r2SCAN run on additional H atom in a-WN, not ZPE-corrected, lowest-energy site of one cell, surrounding N atoms at 1.03, 2.38 and 2.49 Å (remark: not checked against measurements; a learned potential made the glass) finished: solution energy per atom at the most stable site relative to H₂ gas = -0.38 eV
HSE06-D3(BJ) run on OH-terminated α-Al₂O₃(0001) with 15.3 bridging OH nm⁻², band of the O-H stretch of hydrogen-bonded OH bonded to two Al (the 3rd highest in wavenumber of 3 such; one mode per cell) at the reacting site after the step O-H* + SiMe3Cl → O-SiMe3* + HCl, slab model with a cell area of 1.4 nm² (remark: not checked against measurements; the product may have lower forms) finished: IR intensity per cell with the field normal to the surface = 0.6 km/mol
HSE06-D3//r²SCAN+rVV10 run on trisilylamine adsorbed on bare Si0.5Ge0.5(100), with buckled dimers (p(2×2)), associative (non-dissociative) adsorption at 0.82 nm⁻² (remark: the same calculation in r2SCAN+rVV10 missed its lab check; one random arrangement of the alloy; at best metastable, as a reacted form is lower in r2SCAN+rVV10) finished: adsorption energy E_ads (negative = exothermic) = -1.40 eV
r²SCAN+rVV10 run on 2L-SnSe₂ (antiparallel, AbC AcB → AbC BaC sliding), at 2 GPa vertical pressure, sites listed from the bottom up, capitals for anions (remark: this method missed its lab check) finished: domain wall (DW) width (shear type, Frenkel-Kontorova estimate) = 2.49 nm
HSE06 on r²SCAN geometries run on amorphous InGaZnO_x (In/Ga/Zn molar ratio 10/1/1), O atom (bonded to 2 In and 1 Zn at 1.94 to 2.06 Å), non-defective cell, melt-quench realization 1 (remark: such values missed their lab check; a learned potential made the glass) finished: C_Q (e²qQ/h) of ¹⁷O = 6.10 MHz
DD-PBE0 on HSE06 geometries run on polar orthorhombic HfO₂ in Pca2₁, nitrogen-on-oxygen substitution next to the oxygen vacancy, charge 0, spin 1/2, on the O site with 3 Hf at a mean 2.10 Å and the O site with 4 Hf at a mean 2.18 Å, about C1 symmetry, nucleus: Hf with 5 O at 2.08 to 2.19 Å and 1 N at 2.12 Å, 3.92 Å from the atom with the most spin (remark: the electron may be partly the host's own) finished: atomic spin population (Voronoi partitioning) = 0.161 electrons
scalar-relativistic r²SCAN run on isolated Zr⁰–Te⁰ atom pair, energetically most favorable electronic state identified finished: highest occupied molecular orbital energy at a separation of 0.35 Å = -4.40 eV, highest occupied molecular orbital energy at a separation of 0.4 Å = -4.00 eV, highest occupied molecular orbital energy at a separation of 0.45 Å = -3.71 eV, highest occupied molecular orbital energy at a separation of 0.5 Å = -4.60 eV, highest occupied molecular orbital energy at a separation of 0.6 Å = -4.67 eV, highest occupied molecular orbital energy at a separation of 0.7 Å = -4.36 eV
HSE06 on r²SCAN geometries run on amorphous InGaZnO₄ cooled from the melt at 270 K/ps, In atom (bonded to 5 O; to 6 O without the defect; 3.32 Å from the defect) at interstitial H (charge -1; as H on metal; nearest metals Zn at 1.6 Å, In at 1.8 Å, Zn at 3.0 Å, Ga at 3.2 Å and In at 3.3 Å) (remark: such values missed their lab check, which had only other elements; a learned potential made the glass; usually not the lowest form at this charge; includes a lasting rearrangement of the glass) finished: ¹¹⁵In nuclear quadrupole coupling constant (C_Q) = 275 MHz